DFT results

With DFT-r2SCAN, we obtain for orthorhombic Ba3Ga2Si3 (Cmcm, #63) a C_abs/V of a small sphere in water (400–700 nm) of 15 μm²/μm³ and a C_abs/V of a small sphere in water (700–1350 nm) of 8.1 μm²/μm³.
With DFT-r2SCAN, we obtain for MgZr3 (I4/mmm) a C_abs/V of a small sphere in water (400–700 nm) of 14 μm²/μm³ and a C_abs/V of a small sphere in water (700–1350 nm) of 4.0 μm²/μm³.
With DFT-r2SCAN, we obtain for tetragonal AgHfRh2 (P4/mmm, #123) a Hf 5d orbital occupancy per atom of 2.8, a mean energy of the filled hafnium 5d states measured from the Fermi level of -2.77 eV, a Rh 4d orbital occupancy per atom of 8.4, a mean energy of the filled rhodium 4d states measured from the Fermi level of -2.08 eV, an Ag 4d orbital occupancy per atom of 9.7 and a mean energy of the filled silver 4d states measured from the Fermi level of -5.01 eV.
Calculations on tetragonal BiF6K (P4_2/mcm, #132) with DFT-r2SCAN yield a K 3p orbital occupancy per atom of 6.0, a centroid of the occupied K 3p PDOS (E_VBM = 0) of -8.43 eV, a Bi 6s orbital occupancy per atom of 0.9, a centroid of the occupied Bi 6s PDOS (E_VBM = 0) of -7.26 eV, a Bi 6p orbital occupancy per atom of 0.8 and a centroid of the occupied Bi 6p PDOS (E_VBM = 0) of -2.91 eV.
Calculations on hexagonal AlGaMg4Ni2 (P-6m2, #187) with DFT-r2SCAN yield a real permittivity ε′ at 633 nm of -3.7 and an imaginary part of the relative permittivity at 633 nm of 20.
With DFT-r2SCAN, we obtain for the 119Sn Mössbauer resonance in orthorhombic CaSn (Cmcm, #63) a tin isomer shift referenced to SnO2 or CaSnO3 of 1.97 mm/s, a quadrupole splitting (QS) at the Sn site of 1.52 mm/s, a Sn-site V_zz of -17.9 ×10²¹ V/m² and a η_Q(Sn) of 0.42.
With DFT-r2SCAN, we obtain for orthorhombic Cu2Se3Si (Cmc2_1, #36) a Cu-site V_zz of 2.58 ×10²¹ V/m², a η_Q(Cu) of 0.21, a Cu quadrupolar coupling constant C_Q (absolute value) of 13.7 MHz, a Cu NQR frequency ν_NQR (highest line) of 6.92 MHz, a Si-site V_zz of -2.98 ×10²¹ V/m² and a η_Q(Si) of 0.76.
Calculations on triclinic RuTe4W2 (P1, #1) with DFT-HSE06 yield a theoretical band gap E_g of 0.55 eV.
Calculations on cubic CoPtTiZn (F-43m, #216) with DFT-r2SCAN yield a mean Co spin magnetic moment including the spin polarization it induces of 1.2 μB.
Calculations on PdCu (R-3m) with DFT-r2SCAN yield a palladium 4d density of states at the Fermi energy per eV per palladium atom of 0.61 and a copper 3d density of states at the Fermi energy per eV per copper atom of 0.099.
Calculations on trigonal CdCuF6Na (P-31c, #163) with DFT-r2SCAN yield a minimum copper–fluorine bond distance d_min of 1.89 Å, a minimum cadmium–fluorine bond distance d_min of 2.23 Å and a minimum sodium–fluorine bond distance d_min of 2.33 Å.
With DFT-HSE06, we obtain for tetragonal AsFRaZn (P4/nmm, #129) a theoretical minimum vertical gap between the valence and conduction bands of 0.86 eV, a theoretical band gap in the presence of spin-orbit coupling of 0.71 eV and a theoretical minimum direct band gap with spin-orbit coupling of 0.71 eV.
With DFT-r2SCAN, we obtain for orthorhombic Co3Mn2Zn (Cmmm, #65) an atomic volume of 11.9 A^3/atom.
With r2SCAN shifted to the HSE06 gap, we obtain for monoclinic F4RbRh (C2/c, #15) a refractive index extrapolated to infinite wavelength of 1.73, an optical permittivity ε_opt of 3.01, a refractive index n (λ = 589 nm) of 1.80, a long-wavelength birefringence of 0.098, a birefringence at 589 nm of 0.156 and an Abbe number (ν_d) of 13.
Calculations on hexagonal Ba3Ga3In2 (P6_3/mmc, #194) with DFT-r2SCAN yield an unscreened Drude plasma energy of 2.28 eV, a minimum unscreened ħω_p over polarizations of 1.82 eV, a first (lowest) plasmon energy of 10.23 eV, a fraction of incident sunlight absorbed by an opaque specimen of 47 %, a VLT (10 nm film) of 20 % and a hyperbolic window width of 0.00 eV.
Calculations on monoclinic C15H20O4 (P2_1, #4) with r2SCAN+rVV10 yield a minimum hydrogen–oxygen bond distance d_min of 0.99 Å, a minimum carbon–hydrogen bond distance d_min of 1.09 Å, a minimum carbon–oxygen bond distance d_min of 1.21 Å and a NN C–C separation of 1.34 Å.